Relaxed structures from a DFT study of interstitial O near the interface of amorphous HfO2 on amorphous InGa3Zn2O8

They can include metastable forms and reference structures, such as a clean host or a free molecule. Learned potentials proposed many of the starting structures, and made any amorphous part.

A periodic cell (Ga30Hf40In10O161Zn20, charge +1, net moment 1 μB), relaxed in HSE06:
261
Lattice="11 0 0 0 11 0 0 0 25.96" pbc="T T T"
O 6.268 8.407 0.006
Ga 0.857 4.855 0.176
O 0.623 1.338 0.385
Ga 1.796 9.368 0.563
O 4.501 5.755 0.731
O 4.289 10.993 0.662
O 0.477 8.105 0.85
O 10.268 5.855 0.938
O 3.432 8.468 0.908
Zn 4.764 1.898 0.979
In 9.744 2.441 1.096
O 7.716 9.967 1.295
Zn 7.291 0.851 1.695
O 1.815 5.521 1.662
O 7.174 5.856 1.702
Zn 7.068 7.972 1.77
In 9.781 9.808 1.829
O 1.039 10.379 1.958
Ga 1.399 1.296 2.127
O 6.215 2.625 2.143
Zn 5.693 4.582 2.073
Ga 4.49 9.778 2.09
O 3.145 2.032 2.164
Ga 0.504 6.786 2.262
O 9.004 7.788 2.348
O 0.585 3.032 2.38
In 3.458 6.765 2.444
O 9.341 0.862 2.47
Ga 8.889 5.631 2.523
O 8.919 3.741 2.553
Zn 2.6 3.843 2.685
O 5.207 8.081 2.857
O 5.776 0.055 2.969
O 1.722 7.862 3.137
O 4.205 4.9 3.36
O 10.587 5.808 3.545
O 3.349 10.189 3.482
Zn 7.551 2.895 3.605
Zn 4.072 1.037 3.675
Ga 1.525 9.667 3.729
Ga 0.126 4.072 3.863
O 10.27 9.647 3.99
O 1.162 0.773 4.074
O 8.176 6.059 4.291
In 10.072 0.793 4.495
In 9.015 7.968 4.487
Ga 6.736 10.66 4.46
O 1.862 4.238 4.571
Ga 5.425 7.882 4.703
O 7.069 8.897 4.692
O 8.011 0.965 4.946
O 3.457 6.875 4.866
O 10.227 2.964 5.024
O 6.621 3.581 5.095
Ga 3.426 5.032 5.141
O 3.711 2.044 5.216
Ga 7.208 5.215 5.553
O 1.588 9.285 5.576
O 5.894 6.462 5.73
In 1.909 1.398 5.942
O 5.844 0.261 5.958
Ga 2.723 7.995 6.094
Zn 5.085 2.944 6.157
O 4.527 8.701 6.303
O 10.784 0.352 6.547
O 9.683 7.912 6.452
Zn 10.958 9.348 6.611
Ga 7.422 1.115 6.755
Ga 10.404 3.408 6.787
O 4.051 4.55 6.831
Ga 4.676 10.399 7.037
O 2.998 0.116 7.305
O 1.028 2.688 7.302
O 10.52 5.148 7.288
O 7.941 5.182 7.268
Zn 5.612 7.268 7.413
O 6.305 2.331 7.579
O 9.063 2.332 7.576
Ga 9.128 6.593 7.603
O 2.033 7.383 7.676
O 8.275 10.765 7.774
Ga 9.887 0.641 8.177
O 7.381 7.618 8.243
Zn 0.928 5.877 8.251
O 5.765 10.295 8.526
O 0.337 9.816 8.623
In 7.683 3.623 8.684
Ga 4.172 4.711 8.75
Ga 7.482 9.383 8.811
Ga 2.108 10.404 8.756
O 4.535 6.71 8.929
Zn 1.749 2.669 9.003
Zn 5.409 1.758 9.222
O 3.733 2.913 9.154
O 10.172 6.894 9.211
O 3.398 9.24 9.335
Ga 2.827 7.436 9.418
O 5.974 4.65 9.514
O 2.377 5.464 9.581
O 1.905 0.774 9.926
O 9.868 0.992 10.013
Ga 10.694 8.676 9.982
O 7.149 2.096 10.127
O 8.919 9.34 10.116
In 6.349 6.634 10.158
Ga 4.903 9.953 10.233
O 8.841 4.183 10.448
O 1.306 7.811 10.547
O 6.38 8.83 10.496
O 4.785 0.697 10.694
Ga 9.554 5.874 10.696
O 1.155 3.132 10.773
Ga 8.279 0.941 11.001
Zn 0.436 0.396 11.082
In 3.241 1.962 11.198
O 8.15 6.888 11.175
Ga 1.856 4.818 11.368
Zn 7.33 3.491 11.627
O 3.526 3.987 11.688
O 10.981 5.293 11.684
Ga 7.924 8.842 11.67
O 3.553 8.19 11.79
O 0.083 9.564 11.826
O 5.357 6.538 12.002
O 4.135 9.339 12.011
In 10.341 3.11 12.067
O 7.615 10.704 12.196
O 8.444 2.07 12.499
Ga 4.75 4.942 12.542
Ga 1.176 8.002 12.451
O 0.075 1.245 12.797
O 2.105 6.255 12.81
O 2.914 0.909 12.953
O 6.219 3.982 13.027
O 1.277 3.654 13.377
O 10.681 7.383 13.418
O 7.795 8.284 13.397
Zn 6.131 7.476 13.471
Zn 10.441 10.399 13.462
Zn 3.395 10.172 13.684
O 9.706 4.194 13.803
Hf 0.285 5.478 13.869
O 2.13 8.615 14.036
Hf 7.444 0.793 14.103
Hf 1.614 1.879 14.134
O 4.326 5.24 14.374
Zn 9.118 7.543 14.618
Hf 3.188 6.922 14.687
O 8.973 10.686 14.712
O 5.762 1.982 14.775
O 4.966 7.952 14.874
O 0.584 10.782 15.048
Hf 5.704 3.965 15.101
O 8.51 2.126 15.339
O 6.156 10.586 15.261
O 1.688 5.684 15.362
O 3.087 2.422 15.512
O 7.294 5.041 15.582
O 10.097 5.93 15.608
O 3.327 10.534 15.556
O 0.467 2.152 15.783
Hf 9.113 4.095 15.796
Hf 9.976 0.844 16.112
Hf 4.629 0.94 16.158
O 7.984 7.904 16.151
Hf 1.565 9.434 16.199
Hf 6.189 8.866 16.454
O 2.756 7.7 16.571
O 10.997 8.08 16.699
O 10.958 4.094 17.041
O 5.405 3.945 17.077
Hf 0.677 6.16 17.082
Hf 1.854 2.967 17.168
O 5.493 7.177 17.524
O 10.142 10.368 17.493
O 5.974 1.197 17.634
O 8.442 4.272 17.709
Hf 6.845 5.601 17.835
Hf 9.141 8.485 17.767
O 9.541 1.819 17.881
O 3.514 1.85 17.902
O 4.947 9.713 17.904
O 7.494 9.682 17.911
O 2.158 10.081 17.913
O 2.175 4.819 18.002
Hf 3.694 8.069 18.441
O 1.067 1.76 18.565
O 8.237 6.839 18.687
Hf 5.285 2.818 18.835
Hf 10.063 3.637 18.901
O 10.754 5.751 18.905
O 1.672 7.502 18.975
Hf 6.428 10.939 19.244
Hf 10.096 0.412 19.255
Hf 2.688 0.488 19.341
O 6.102 4.737 19.454
O 10.147 8.421 19.55
O 3.847 6.431 19.658
O 6.927 2.079 19.82
Hf 1.787 5.617 19.922
O 4.642 0.927 19.999
O 3.283 9.405 20.089
O 8.383 10.792 20.111
O 0.793 10.77 20.18
O 0.739 3.892 20.31
O 8.867 4.513 20.267
O 9.894 2.068 20.448
O 4.193 3.436 20.447
Hf 9.465 6.491 20.455
Hf 0.975 8.759 20.516
O 6.154 9.751 20.937
O 2.372 1.599 21.135
Hf 4.734 5.323 21.197
Hf 7.59 3.279 21.293
O 0.418 6.782 21.263
O 8.068 7.685 21.324
Hf 0.571 2.289 21.535
O 2.661 5.596 21.743
Hf 8.119 9.627 21.811
Hf 4.382 9.052 21.875
O 10.283 9.466 21.934
Hf 4.21 2.012 22.021
O 6.628 4.917 21.999
O 5.29 7.186 22.008
O 2.289 8.434 22.139
O 6.22 2.16 22.514
O 9.132 5.718 22.479
O 4.236 10.968 22.531
O 8.696 2.815 22.921
O 4.231 3.976 22.908
Hf 7.232 6.69 22.95
O 0.479 3.471 23.127
Hf 1.633 6.768 23.078
O 0.434 0.938 23.234
O 7.173 8.726 23.47
O 8.68 10.751 23.486
Hf 10.673 10.152 23.742
Hf 9.666 4.365 23.852
O 3.168 1.714 24.026
O 0.349 8.209 23.976
O 4.264 8.928 24.015
Hf 7.098 2.223 24.412
O 3.098 6.364 24.407
O 0.303 5.794 24.503
O 5.782 5.979 24.469
Hf 3.926 10.863 24.565
O 6.083 0.325 24.699
Hf 1.269 2.18 24.674
O 8.455 6.65 24.734
Hf 4.134 4.495 24.788
O 8.024 3.966 25.017
O 1.924 10.307 24.969
Hf 7.499 9.951 25.133
O 5.419 3.023 25.407
Hf 10.189 7.364 25.389
Hf 4.623 7.465 25.36
O 10.668 3.5 25.526
O 2.322 3.828 25.47
O 9.604 9.421 25.491
Zn 7.216 5.512 25.796
O 8.214 1.334 25.893

A periodic cell (Ga30Hf40In10O161Zn20), relaxed in HSE06:
261
Lattice="11 0 0 0 11 0 0 0 25.96" pbc="T T T"
O 6.298 8.401 0.013
Ga 0.873 4.853 0.181
O 0.629 1.325 0.365
Ga 1.819 9.341 0.552
O 4.517 5.753 0.729
O 4.297 10.982 0.653
O 0.558 8.029 0.812
O 10.281 5.835 0.941
O 3.459 8.458 0.905
Zn 4.767 1.886 0.983
In 9.739 2.433 1.084
O 7.719 9.955 1.323
Zn 7.292 0.846 1.71
O 1.835 5.498 1.671
O 7.187 5.853 1.712
Zn 7.089 7.961 1.784
In 9.789 9.807 1.832
O 1.033 10.353 1.925
Ga 1.399 1.281 2.115
O 6.227 2.604 2.14
Zn 5.72 4.564 2.087
Ga 4.51 9.765 2.081
O 3.15 2.013 2.163
Ga 0.518 6.76 2.265
O 9.042 7.773 2.336
O 0.588 3.013 2.375
In 3.472 6.755 2.446
O 9.353 0.857 2.46
O 8.904 3.718 2.538
Ga 8.904 5.603 2.527
Zn 2.619 3.827 2.681
O 5.226 8.068 2.849
O 5.776 0.039 2.972
O 1.723 7.846 3.138
O 4.23 4.886 3.35
O 3.344 10.162 3.45
O 10.6 5.777 3.542
Zn 7.57 2.855 3.619
Zn 4.048 1 3.688
Ga 1.516 9.655 3.709
Ga 0.161 4.05 3.873
O 10.3 9.63 3.966
O 1.181 0.745 4.053
O 8.195 6.039 4.291
In 10.096 0.777 4.481
O 1.892 4.248 4.548
In 9.056 7.945 4.482
Ga 6.752 10.637 4.452
Ga 5.46 7.861 4.691
O 7.105 8.872 4.662
O 3.477 6.872 4.845
O 8.034 0.944 4.925
O 10.238 2.936 5.006
O 6.614 3.551 5.085
Ga 3.458 5.029 5.13
O 3.687 1.963 5.252
Ga 7.226 5.177 5.546
O 1.631 9.302 5.558
O 5.902 6.418 5.695
O 5.875 0.229 5.951
In 1.914 1.249 6
Ga 2.763 8.007 6.076
Zn 5.077 2.884 6.157
O 4.572 8.676 6.292
O 9.735 7.888 6.436
O 10.826 0.305 6.508
Zn 0.039 9.292 6.657
Ga 7.466 1.081 6.751
Ga 10.419 3.373 6.774
O 4.071 4.514 6.798
Ga 4.75 10.354 7.081
O 10.549 5.126 7.196
O 1.016 2.606 7.31
O 7.962 5.147 7.258
O 3.054 0.02 7.36
Zn 5.645 7.223 7.386
O 6.322 2.287 7.564
O 9.074 2.299 7.559
Ga 9.132 6.581 7.584
O 2.032 7.401 7.643
O 8.337 10.747 7.772
Ga 9.961 0.619 8.144
Zn 0.927 5.859 8.201
O 7.402 7.604 8.181
O 5.826 10.336 8.546
O 0.446 9.804 8.609
In 7.659 3.595 8.687
Ga 4.183 4.665 8.722
Ga 7.467 9.372 8.798
O 4.518 6.654 8.85
Ga 2.232 10.373 8.883
Zn 1.722 2.663 9.023
Zn 5.491 1.477 9.137
O 3.729 2.89 9.113
O 10.232 6.816 9.16
Ga 2.826 7.398 9.379
O 5.974 4.627 9.48
O 2.349 5.473 9.549
O 3.468 9.162 9.5
Ga 10.772 8.666 9.941
O 1.936 0.797 9.953
O 9.995 0.987 9.964
O 8.993 9.17 10.008
O 7.125 2.09 10.13
In 6.292 6.595 10.13
O 8.848 4.096 10.446
O 6.425 8.772 10.45
O 4.704 0.63 10.607
Ga 9.588 5.778 10.609
O 1.349 7.845 10.569
Ga 4.858 9.83 10.664
O 1.155 3.173 10.789
Ga 8.414 1.077 10.886
In 3.347 2.064 11.126
O 8.146 6.728 11.097
Zn 0.532 0.453 11.175
Ga 1.861 4.878 11.37
Ga 8.025 8.585 11.54
Zn 7.327 3.473 11.724
O 3.535 4.082 11.681
O 10.989 5.332 11.673
O 0.071 9.623 11.815
O 7.958 10.555 11.832
O 5.249 6.582 11.91
In 10.403 3.112 12.153
O 4.346 9.249 12.318
O 8.505 2.04 12.485
Ga 1.125 8.098 12.47
O 6.776 10.939 12.539
Ga 4.813 4.988 12.566
O 2.072 6.381 12.785
O 3.02 1.122 12.919
O 0.182 1.269 12.918
O 6.098 3.805 13.117
Zn 5.707 8.106 13.141
O 7.626 8.264 13.272
O 1.219 3.763 13.401
O 10.571 7.46 13.366
Zn 10.292 10.468 13.425
Zn 3.428 10.294 13.55
O 9.601 4.295 13.748
Hf 0.195 5.572 13.842
O 2.089 8.678 14.04
Hf 7.29 0.966 14.222
Hf 1.817 2.057 14.171
O 4.234 5.304 14.327
Zn 8.966 7.635 14.503
Hf 3.138 6.978 14.651
O 8.802 10.8 14.683
O 4.919 7.953 14.926
O 5.638 1.93 15.052
O 0.226 10.493 15.134
Hf 5.3 3.883 15.255
O 1.602 5.78 15.31
O 6.131 10.542 15.339
O 8.553 2.236 15.366
O 3.01 10.891 15.373
O 3.127 2.936 15.514
O 10.008 5.984 15.59
Hf 8.902 4.222 15.723
O 7.022 4.972 15.666
O 0.684 1.903 15.843
Hf 9.943 0.847 16.084
O 8.012 7.953 16.138
Hf 1.526 9.45 16.146
Hf 4.661 0.591 16.36
Hf 6.164 8.76 16.391
O 2.691 7.703 16.572
O 10.959 8.103 16.806
O 10.939 4.053 16.948
Hf 0.599 6.173 17.03
Hf 1.857 2.997 17.192
O 5.26 4.017 17.24
O 4.704 9.775 17.495
O 9.912 10.412 17.547
O 5.465 7.205 17.606
O 8.419 4.316 17.695
O 6.023 1.177 17.758
Hf 9.071 8.507 17.813
O 3.495 1.79 17.88
O 9.569 1.858 17.881
Hf 6.77 5.57 17.875
O 2.088 10.139 17.887
O 2.119 4.866 17.987
O 7.317 9.591 18.051
Hf 3.64 8.084 18.41
O 1.053 1.789 18.665
O 8.186 6.828 18.703
Hf 10.057 3.659 18.844
Hf 5.266 2.79 18.894
O 10.734 5.764 18.878
O 1.671 7.559 19.039
Hf 10.162 0.483 19.246
Hf 6.555 0.018 19.378
Hf 2.675 0.482 19.356
O 6.119 4.698 19.541
O 3.829 6.412 19.642
O 10.098 8.403 19.595
O 6.96 2.094 19.884
Hf 1.778 5.652 19.905
O 4.657 0.944 20.033
O 3.446 9.436 20.02
O 8.855 4.509 20.228
O 0.813 10.742 20.195
O 8.465 10.825 20.175
O 0.73 3.937 20.306
Hf 9.439 6.472 20.435
O 9.884 2.109 20.469
O 4.149 3.438 20.464
Hf 0.89 8.748 20.554
O 6.219 9.801 21.025
O 2.364 1.598 21.16
Hf 4.72 5.326 21.199
Hf 7.615 3.324 21.323
O 0.389 6.767 21.286
O 8.082 7.685 21.35
Hf 0.574 2.35 21.522
O 2.655 5.601 21.739
Hf 4.406 9.058 21.854
Hf 8.178 9.622 21.859
Hf 4.201 2.014 22.039
O 6.605 4.92 22.044
O 5.307 7.197 22
O 10.317 9.46 21.982
O 2.309 8.433 22.092
O 9.104 5.663 22.444
O 6.213 2.17 22.532
O 4.219 10.965 22.531
O 4.218 3.984 22.919
O 8.681 2.833 22.97
Hf 7.247 6.678 22.952
O 0.461 3.494 23.139
Hf 1.652 6.771 23.072
O 0.445 0.952 23.234
O 7.26 8.703 23.526
O 8.725 10.754 23.529
Hf 10.722 10.166 23.787
Hf 9.642 4.398 23.901
O 3.171 1.709 24.041
O 0.367 8.206 23.981
O 4.288 8.922 24.008
Hf 7.096 2.21 24.417
O 3.119 6.371 24.402
O 0.326 5.793 24.506
O 5.807 5.979 24.479
Hf 3.93 10.854 24.559
O 6.083 0.308 24.685
Hf 1.266 2.196 24.662
O 8.523 6.522 24.712
Hf 4.143 4.498 24.8
O 1.921 10.278 24.953
O 8.039 3.912 25.105
Hf 7.523 9.974 25.164
O 5.418 3.016 25.413
Hf 10.214 7.355 25.395
Hf 4.65 7.468 25.359
O 10.682 3.498 25.536
O 2.334 3.831 25.473
O 9.637 9.405 25.532
Zn 7.217 5.487 25.811
O 8.209 1.27 25.889

A periodic cell (Ga30Hf40In10O161Zn20, charge -1, net moment 1 μB), relaxed in HSE06:
261
Lattice="11 0 0 0 11 0 0 0 25.96" pbc="T T T"
O 6.326 8.414 0.035
Ga 0.882 4.855 0.186
O 0.65 1.323 0.356
Ga 1.822 9.348 0.542
O 4.281 0.024 0.631
O 4.445 5.854 0.64
O 0.588 8.011 0.801
O 3.478 8.504 0.878
Zn 4.825 1.918 1.027
O 10.29 5.838 0.955
In 9.765 2.437 1.102
O 7.768 9.976 1.319
Zn 7.325 0.848 1.694
O 1.847 5.475 1.676
O 7.166 5.777 1.813
Zn 7.088 7.942 1.803
In 9.805 9.834 1.855
O 1.026 10.348 1.929
Ga 4.49 9.764 2.043
Ga 1.42 1.268 2.123
O 3.169 2.004 2.158
O 6.345 2.495 2.218
Ga 0.567 6.761 2.271
O 9.033 7.789 2.334
O 0.603 2.994 2.359
In 3.524 6.712 2.4
O 9.357 0.899 2.537
Ga 8.937 5.636 2.548
O 9.004 3.733 2.619
Zn 2.616 3.8 2.686
Zn 6.005 4.385 2.709
O 5.224 8.048 2.853
O 5.771 10.978 2.886
O 1.782 7.856 3.109
O 4.219 4.851 3.354
O 3.349 10.171 3.438
O 10.638 5.8 3.546
Zn 4.093 0.98 3.688
Ga 1.543 9.651 3.728
Zn 7.855 2.644 3.776
Ga 0.098 4.028 3.835
O 10.308 9.649 3.977
O 1.189 0.744 4.071
O 8.264 6.093 4.316
Ga 6.753 10.622 4.363
O 1.841 4.204 4.536
In 9.081 7.989 4.509
In 10.108 0.746 4.601
O 6.579 3.745 4.749
Ga 5.452 7.85 4.692
O 7.103 8.873 4.668
O 3.45 6.811 4.851
O 7.995 0.899 4.988
O 3.706 2.09 5.149
O 10.228 2.942 5.053
Ga 3.398 4.977 5.128
Ga 7.292 5.216 5.551
O 1.616 9.259 5.567
O 5.666 0.212 5.728
O 5.938 6.428 5.697
In 1.958 1.381 5.972
Zn 5.177 2.946 5.992
Ga 2.72 7.934 6.074
O 4.533 8.619 6.278
O 9.758 7.968 6.46
O 10.915 0.409 6.599
Zn 0.066 9.376 6.749
Ga 10.575 3.469 6.804
O 4.111 4.502 6.769
Ga 7.138 0.713 6.904
Ga 4.658 10.314 6.974
O 10.654 5.253 7.116
O 8.052 5.121 7.223
O 1.228 2.782 7.296
O 3.048 0.088 7.354
O 6.373 2.318 7.363
Zn 5.684 7.221 7.392
Ga 9.204 6.59 7.552
O 2.059 7.389 7.681
O 8.496 10.695 7.67
O 9.332 2.513 7.751
O 6.065 10.435 8.141
Ga 9.919 0.793 8.198
O 7.451 7.577 8.162
Zn 0.972 5.851 8.273
In 7.74 3.548 8.705
Ga 4.254 4.681 8.673
Ga 7.566 9.349 8.728
O 0.529 9.794 8.669
O 4.556 6.662 8.854
Ga 2.278 10.416 8.906
Zn 5.403 1.708 9.067
Zn 1.896 2.591 9.062
O 3.839 2.938 9.213
O 10.262 6.86 9.169
O 6.055 4.644 9.362
Ga 2.857 7.409 9.407
O 3.553 9.172 9.413
O 2.417 5.492 9.584
O 7.231 1.782 9.699
O 2.026 0.807 10.041
O 9.94 0.963 10.049
Ga 10.79 8.705 9.995
O 8.976 9.186 10.007
In 6.304 6.567 10.155
O 6.399 8.825 10.348
O 4.72 0.54 10.405
O 8.859 4.175 10.534
O 0.98 3.288 10.578
Ga 9.595 5.887 10.627
O 1.426 7.914 10.626
Ga 4.827 9.775 10.691
Ga 8.255 1.032 10.935
O 8.121 6.795 11.136
Zn 0.557 0.384 11.158
Ga 1.827 4.806 11.306
In 3.57 1.882 11.464
O 0.042 5.475 11.635
Ga 7.937 8.748 11.551
O 3.431 3.947 11.818
O 10.973 9.571 11.834
In 10.329 3.107 11.866
O 5.113 6.567 11.872
O 7.902 10.616 12.064
Zn 7.812 4.071 12.338
O 8.204 2.124 12.444
O 4.395 9.315 12.376
Ga 1.072 8.087 12.529
Ga 4.654 4.999 12.637
O 5.311 1.234 12.727
O 10.767 1.223 12.702
O 2.462 0.945 12.942
O 2.097 6.351 12.853
Zn 9.684 10.61 13.046
O 6.14 4.063 13.111
Zn 5.644 8.017 13.162
O 0.963 3.644 13.28
O 7.548 8.247 13.268
O 10.538 7.413 13.423
O 9.354 4.498 13.541
Zn 3.353 10.305 13.589
Hf 0.2 5.516 13.793
Hf 6.964 1.101 13.992
O 2.008 8.664 14.099
Hf 1.161 1.859 14.206
Zn 8.87 7.462 14.447
O 4.292 5.237 14.478
O 8.62 0.023 14.653
Hf 3.134 6.922 14.703
O 5.177 1.99 14.959
O 4.91 7.944 14.958
O 7.594 2.661 15.145
O 10.336 2.443 15.211
Hf 5.792 3.949 15.185
O 0.449 0.074 15.287
O 1.617 5.695 15.305
O 6.067 10.609 15.299
O 3.142 10.603 15.489
O 10.101 5.822 15.601
O 2.312 2.541 15.658
Hf 9.06 4.057 15.708
O 7.236 5.253 15.713
Hf 9.724 0.782 16.084
O 8.047 8.021 16.088
Hf 1.492 9.511 16.166
Hf 4.621 0.644 16.36
Hf 6.187 8.82 16.37
O 2.648 7.697 16.595
O 10.963 8.075 16.716
Hf 0.675 6.176 17.022
O 0.084 3.976 17.099
O 5.393 4.02 17.172
Hf 1.921 3.091 17.449
O 10.107 10.345 17.517
O 5.51 7.25 17.596
O 4.836 9.812 17.649
O 6.073 1.21 17.713
O 8.476 4.269 17.655
Hf 6.832 5.616 17.815
Hf 9.125 8.487 17.777
O 3.562 1.843 17.947
O 9.445 1.801 17.863
O 2.19 10.051 17.913
O 2.269 5.018 17.996
O 7.439 9.653 17.976
Hf 3.66 8.133 18.401
O 1.023 1.632 18.544
O 8.248 6.834 18.672
Hf 10.031 3.628 18.85
Hf 5.354 2.829 18.864
O 10.766 5.767 18.875
O 1.685 7.591 19.056
Hf 10.203 0.443 19.219
Hf 6.565 0.014 19.322
Hf 2.742 0.437 19.375
O 6.165 4.729 19.513
O 10.128 8.42 19.586
O 3.866 6.497 19.689
O 7.005 2.1 19.88
Hf 1.803 5.693 19.912
O 4.712 0.944 20.028
O 3.435 9.463 20.063
O 0.853 3.861 20.157
O 0.853 10.745 20.209
O 8.488 10.819 20.152
O 8.894 4.517 20.254
O 9.951 2.095 20.437
Hf 9.468 6.49 20.431
O 4.217 3.456 20.452
Hf 0.922 8.76 20.572
O 6.241 9.793 20.998
O 2.402 1.616 21.113
Hf 4.747 5.354 21.196
Hf 7.614 3.341 21.332
O 0.405 6.761 21.282
O 8.099 7.691 21.342
Hf 0.613 2.359 21.512
O 2.664 5.586 21.734
Hf 8.197 9.629 21.84
Hf 4.436 9.072 21.868
Hf 4.235 2.041 22.029
O 6.628 4.941 22.04
O 5.336 7.21 22.038
O 10.338 9.467 21.975
O 2.324 8.428 22.11
O 6.237 2.184 22.537
O 9.133 5.695 22.461
O 4.255 10.993 22.523
O 4.25 4.003 22.929
O 8.689 2.864 22.973
Hf 7.278 6.685 22.978
O 0.467 3.519 23.108
Hf 1.658 6.765 23.076
O 0.465 0.964 23.21
O 7.298 8.704 23.535
O 8.748 10.757 23.518
Hf 10.745 10.168 23.784
Hf 9.635 4.424 23.928
O 3.166 1.726 24.01
O 0.355 8.197 23.972
O 4.303 8.966 23.999
O 3.151 6.397 24.343
Hf 7.112 2.217 24.431
O 0.336 5.798 24.522
O 5.849 5.982 24.49
Hf 3.934 10.883 24.558
O 6.112 0.319 24.694
Hf 1.273 2.21 24.654
Hf 4.163 4.525 24.825
O 8.526 6.474 24.759
O 1.911 10.282 24.933
O 8.047 3.908 25.139
Hf 7.555 9.985 25.166
Hf 4.677 7.485 25.338
O 5.436 3.022 25.426
Hf 10.213 7.359 25.408
O 10.693 3.499 25.533
O 2.342 3.845 25.454
O 9.665 9.414 25.531
O 8.265 1.273 25.874
Zn 7.159 5.43 25.902
